compound  space group  system  method  remark  result
RuGeS  Pmn21  Mn substituting for Ru, 12.5% Mn  GGA-PBE  -  net spin moment of the cell 1 μB; largest spin moment on one atom 1.299 μB
Al2GaN3  P2  S_N center (next to 2 Al and 2 Ga), substitution level 1/12  PBEsol+D3  doubtful: it includes the strain energy of another functional's geometry  substitution energy 3.1 eV
MoSiC2  P3m1  (11-20) surface, 6.2 Å film  r²SCAN  -  surface energy 2.0 J/m2
ordered In0.4Ga0.6As(11-20)  R3m  film thickness 4.1 Å  LDA  -  electron affinity 3.8 eV
PtCuAl3  P3m1  neutral Pt interstitial, 30-atom cell  RPBE  -  density of states within about 0.4 eV of the Fermi level 0.224 states/eV per atom
CoNiGe2Si2  R-3m  (11-20) surface, 3.9 Å film  GGA-PBE  -  work function 4.5 eV
C  Ia-3  Sn substituting for C, 1 in 32  r²SCAN  doubtful: it includes the strain energy of another functional's geometry  substitution energy 10.4 eV
Sc3In2N5  I4/mmm  -  SevenNet-l3i5 (machine-learned potential)  -  formation energy -1.0 eV/atom